DFT results

| crystal | symmetry | case | method | remark | result |
|---|---|---|---|---|---|
| PdNiAs | P31m | neutral Pd vacancy defect (VPd), 27 atoms per supercell | PBE | - | DOS within ~0.4 eV of EF 0.573 states/eV per atom |
| Ni4GeSi3 | Amm2 | - | SCAN | - | DOS within ~0.4 eV of EF 0.289 states/eV per atom |
| 6R-TaS2 | - | S-site Br (BrS) (site 4 of 4), site fraction 1/16 | rVV10 | - | DOS within ~0.4 eV of EF 0.448 states/eV per atom |
| Zr4CN3 | Pm-3m | Zr-site Pb (PbZr) (next to 2 C and 4 N), Pb doping level: 6.25% | PBEsol | - | DOS within ~0.4 eV of EF 0.308 states/eV per atom |
| alpha-Zr | - | substitutional Hf dopant (HfZr), Hf doping level: 6.25% | SCAN | - | DOS within ~0.4 eV of EF 0.985 states/eV per atom |
| HfZrCN | R3m | - | PBEsol | - | DOS within ~0.4 eV of EF 0.237 states/eV per atom |
| WHf2MoS5Se3 | Pm | - | r2SCAN | - | DOS within ~0.4 eV of EF 0.476 states/eV per atom |
| LaCu2Si2 | I4/mmm | - | PW91 | - | DOS within ~0.4 eV of EF 0.273 states/eV per atom |
| NbSiC2 | P3m1 | C-site N (NC) (site 1 of 6), N doping level: 16.7% | optB88-vdW | - | DOS within ~0.4 eV of EF 0.404 states/eV per atom |
| Ta3Si2Ge4 | C2 | - | PBEsol | - | DOS within ~0.4 eV of EF 0.312 states/eV per atom; mixing energy relative to TaSi2 and TaGe2 in the P6222 structure 18.31 meV per atom |
| MnP-type NiSi | Pnma | Ni-site Fe (FeNi), site fraction 1/16 | PBE | - | DOS within ~0.4 eV of EF 0.303 states/eV per atom |
| AlB2-type TiB2 | - | neutral Ti vacancy defect (VTi), 24 atoms per supercell | r2SCAN | - | DOS within ~0.4 eV of EF 0.177 states/eV per atom |
| CaCu5 | P6/mmm | - | PBEsol | - | DOS within ~0.4 eV of EF 0.406 states/eV per atom |
| TaWS3Se | P3m1 | - | LDA | doubtful | DOS within ~0.4 eV of EF 0.346 states/eV per atom |
| ZrTi2N3 | I4/mmm | Ti-site Nb (NbTi), site fraction 1/10 | LDA | - | DOS within ~0.4 eV of EF 0.408 states/eV per atom |
| CoNiCu | P3m1 | Cu-site Li (LiCu), Li doping level: 25% | PBEsol | - | DOS within ~0.4 eV of EF 1.014 states/eV per atom; spin polarization around the Fermi energy -64.28 %; total spin moment per cell 8.621 μ_B; maximum atom-resolved spin moment 1.679 μ_B |
| V2CoNiSi2 | P-4m2 | - | r2SCAN | doubtful | DOS within ~0.4 eV of EF 0.526 states/eV per atom; spin polarization around the Fermi energy 78.22 % |
| Li2PdIn | F-43m | In-site Pb (PbIn), site fraction 1/8 | PBEsol | doubtful | DOS within ~0.4 eV of EF 0.361 states/eV per atom |
| ordered W0.5Mo0.5Al5 | P312 | Al-site Zn (ZnAl) (site 4 of 5), site fraction 1/30 | PBEsol | - | DOS within ~0.4 eV of EF 0.216 states/eV per atom |
| BaTaO3 | R-3m | ε_biaxial = -2%, strain plane (111) | PBEsol | - | DOS within ~0.4 eV of EF 0.221 states/eV per atom |
| ordered Sn0.375Ge0.625 | R3m | neutral Sn vacancy defect (VSn) (site 1 of 3), 32 atoms per supercell | PBE | - | DOS within ~0.4 eV of EF 0.248 states/eV per atom |
| Ca4Ag2PbBi | R-3m | - | PBE | doubtful | DOS within ~0.4 eV of EF 0.316 states/eV per atom |
| InPbTe2 | R-3m | - | MS2 | - | DOS within ~0.4 eV of EF 0.428 states/eV per atom |
| Bi2Se | P-3m1 | - | PBE | doubtful | DOS within ~0.4 eV of EF 0.418 states/eV per atom |